{"compound": "a 3-atom Nb cluster on bare monoclinic HfO2(-111)", "system": "lowest flat-lying form", "method": "r2SCAN+rVV10", "shortest intracluster Nb–Nb distance [Å]": 2.34, "shortest distance to a surface O atom [Å]": 2.17, "sum of the Bader charges of the cluster atoms [e]": 0.97, "net spin magnetization of the cluster by Hirshfeld partitioning [Bohr magnetons]": 0.9, "cluster adhesion energy referenced to the unrelaxed gas-phase cluster in its supported shape (positive means bound) [eV]": 7.02}
{"compound": "cluster of 4 Nb atoms on the bare MgO(100) surface", "system": "lowest heaped or upright form", "method": "r2SCAN+rVV10", "shortest intracluster Nb–Nb distance [Å]": 2.35, "shortest distance to a surface O atom [Å]": 2.12, "sum of the Bader charges of the cluster atoms [e]": -0.05, "net spin magnetization of the cluster by Hirshfeld partitioning [Bohr magnetons]": 1.9, "cluster adhesion energy referenced to the unrelaxed gas-phase cluster in its supported shape (positive means bound) [eV]": 3.09}
{"compound": "2-atom Nb cluster on bare NiSi(010) (Pnma setting, b the shortest axis)", "system": "lowest form found, including any reaction with the surface", "method": "r2SCAN+rVV10", "remark": "it reacts with the surface, and a lower structure may well be missing; the thin slab distorts; the surface is metastable, as it has a lower form", "shortest intracluster Nb–Nb distance [Å]": 2.88, "shortest distance to a surface Ni atom [Å]": 2.51, "sum of the Bader charges of the cluster atoms [e]": 1.84, "net spin magnetization of the cluster by Hirshfeld partitioning [Bohr magnetons]": 0.0, "cluster adhesion energy referenced to the unrelaxed gas-phase cluster in its supported shape (positive means bound) [eV]": 11.75}
{"compound": "cluster of 2 Nb atoms on adsorbate-free Si(100) in the p(2×2) buckled-dimer reconstruction", "system": "lowest flat-lying form", "method": "r2SCAN+rVV10", "remark": "may include a change of the surface itself", "shortest intracluster Nb–Nb distance [Å]": 2.34, "shortest distance to a surface Si atom [Å]": 2.61, "sum of the Bader charges of the cluster atoms [e]": 1.55, "net spin magnetization of the cluster by Hirshfeld partitioning [Bohr magnetons]": 0.0, "cluster adhesion energy referenced to the unrelaxed gas-phase cluster in its supported shape (positive means bound) [eV]": 8.54}